First-principles data

Formula & Symmetry & System & Method & Remark & Result \\
\hline
TiGeO$_{4}$ & P2$_{1}$2$_{1}$2, #18 & V$_\text{O}^{0}$ (next to 1 Ge and 2 Ti), supercell size: 24 atoms, reference: pure elements & r²SCAN & - & defect formation energy 5.45 eV \\
MnTiF6 & Fm-3m & O substituting for F, 1 in 24 & BEEF-vdW & doubtful: it includes the strain energy of another functional's geometry & substitution energy 1.96 eV \\
GaSnBi & I4mm & - & r²SCAN & - & energy of formation 0.22 eV per atom \\
BiLi$_{2}$NaBr$_{6}$ & R3, #146 & V$_\text{Na}^{0}$, supercell size: 40 atoms, reference: pure elements & PBEsol & - & defect formation energy 3.99 eV \\
PtBa$_{6}$S$_{5}$ & C2/m, #12 & (010)-oriented surface, 13.4 Å slab & HSE12s+SOC & - & electron affinity 1.91 eV \\
CsClF$_{2}$ & C2/m, #12 & V$_\text{F}^{0}$, periodic cell with 32 atoms & LDA & - & computed widest gap near the Fermi level 2.072 eV; computed gap between filled and empty levels 1.134 eV \\
V$_{3}$O$_{7}$ & Pmmn, #59 & v$_\text{V}^{0}$ (7-fold site), supercell of 40 atoms, under vanadium-rich conditions & r2SCAN+D3(BJ) & doubtful: it includes the strain energy of another functional's geometry & defect formation energy 9.70 eV \\
In$_{2}$PdZr & P4/mmm, #123 & In$_\text{Pd}^{0}$, supercell size: 32 atoms, reference: pure elements & PBEsol & - & defect formation energy 2.15 eV \\
Al$_{2}$GaNi$_{4}$Y & R-3m, #166 & (11-20)-oriented surface, 6.0 Å slab & HSE06 & - & density of states within about 0.2 eV of the Fermi level 0.441 states/eV per atom \\
WNb$_{2}$S$_{4}$Se$_{2}$ & Cm, #8 & two-dimensional structure, 1-layer slab & LDA & doubtful & work function 6.13 eV \\
β-Cr2N & P-31m & Ti substituting for Cr, 1 in 18 & SCAN & doubtful: it includes the strain energy of another functional's geometry & substitution energy -1.89 eV \\
Cu$_{2}$AgMg$_{3}$ & P4/mmm, #123 & V$_\text{Cu}^{0}$, periodic cell with 24 atoms & r2SCAN-L & - & density of states within about 0.4 eV of the Fermi level 0.326 states/eV per atom \\
Al$_{8}$Ti & I4/mmm, #139 & (110)-oriented surface, 12.2 Å slab & MVS & - & computed band gap 0.00 eV \\
Ni$_{4}$La$_{6}$N$_{6}$SbP$_{3}$ & Amm2, #38 & - & r²SCAN & - & density 6.992 g/cm³; mean distance to the nearest neighbour 2.183 Å; lattice constant a 5.460 Å; lattice constant b 5.452 Å; lattice constant c 21.81 Å; mean distance from P to its nearest neighbour 1.715 Å \\
Mg2Au2Ag3 & C2/m & - & EAM (force field) & - & lowest optical phonon at the zone centre (negative if imaginary) 62.17 cm⁻¹ \\
Sr2GdO4 & Pbam & - & MACE-MPA-0 (machine-learned potential) & - & lowest optical phonon at the zone centre (negative if imaginary) 62.29 cm⁻¹ \\
Zr5Pt & Cmmm & - & PET-OMat-S (machine-learned potential) & - & energy of formation -0.33 eV per atom \\
TaGeSb & - & (100) film, about 7 Å thick (on the ordered crystal's own axes), with Nb for the outermost Ta & mBEEF & - & computed band gap 0.00 eV \\
GaBaSbF & P4/nmm, #129 & - & r2SCAN+D3(BJ)-ATM+SOC & - & computed band gap 0.00 eV \\
Cd$_{2}$Pb$_{4}$S$_{3}$Se$_{3}$ & C2/m, #12 & - & r²SCAN & - & computed smallest direct gap 0.911 eV \\
AlCuTe$_{2}$ & - & V$_\text{Te}^{0}$ (site 1 of 2) in a sheet, periodic cell with 36 atoms & r2SCAN+D3(BJ) & - & computed widest gap near the Fermi level 1.263 eV; computed gap between filled and empty levels 1.263 eV \\
Rh$_{3}$Ru$_{4}$ & P6$_{3}$/m, #176 & Rh$_\text{Ru}^{0}$ (next to 5 Rh and 7 Ru), periodic cell with 28 atoms & HSE06 & - & density of states within about 0.4 eV of the Fermi level 0.830 states/eV per atom \\
LiBa5Nb4O15 & R-3m & W substituting for Nb (3-fold site), 1 in 4 & r²SCAN & doubtful & substitution energy 2.39 eV \\
Cu$_{2}$Pt$_{7}$ & P-31m, #162 & Ag$_\text{Cu}$, sublattice concentration 1/6 & HSE06 & doubtful: it includes the strain energy of another functional's geometry & substitution energy 0.67 eV \\